Sn4CaSe5 [R-3m, rhombohedral] by r2SCAN meta-GGA → volume 27.4 Å³ per atom
GaBiSO6 [P312, trigonal] by DD-r2SCANH → calculated band gap 4.42 eV
MoSe2 [C2/m], at 0.5 GPa by r2SCAN+rVV10 → lattice constant a 13.77 Å, lattice constant b 3.293 Å, lattice constant c 5.928 Å, density 6.763 g/cm³, mean distance to the nearest neighbour 2.534 Å, shortest distance from Se to its first shell of neighbours 2.500 Å [lab value: MoSe2 (hexagonal, P63/mmc) at ambient pressure: density 6.9806 g/cm³ (single crystal)]
BClBrI [P2_1/m, monoclinic], (010) biaxial strain, ε = -1% by evGW0@r2SCAN → calculated smallest direct gap 6.853 eV
TaNb2Mo3 [P2/m], -1.5% biaxial strain in the (001) plane, other dimensions held by r2SCAN meta-GGA → density of states within about 0.2 eV of the Fermi level 0.611 states/eV per atom, energy relative to the unstrained cell 12.98 meV/atom, mean in-plane stress, positive in tension -8.094 GPa
manganese disulfide [P6_3mc, hexagonal], (0001) biaxial strain, ε = -3.6% by PBEsol+DMFT → largest lasting moment of a d shell in the paramagnet 2.624 μB, largest instantaneous moment of a d shell 2.965 μB
Cu3Pt2 [R-3m, rhombohedral] by r2SCAN meta-GGA → density of states within about 0.2 eV of the Fermi level 0.424 states/eV per atom
AlGa7Te3Se5 [P3m1, trigonal], (0001) biaxial strain, ε = -0.75% by rev-vdW-DF2 → mean electron mass 0.09 electron masses
AuYOS [Cmme, orthorhombic], (001) biaxial strain, ε = +2% by rVV10 → calculated smallest direct gap 0.519 eV
NaGaO2 [P63/mmc] by DFT (PBEsol) → calculated smallest direct gap 1.395 eV
Zn3Cd4MgS8 [P3m1, trigonal], ε_[0001] = -0.8%, uniaxial by r2SCAN meta-GGA → mean transverse strain 0.249 %
Cu2Pd5Mg [I4/mmm, tetragonal] by DFT (PBEsol) → volume 14.0 Å³ per atom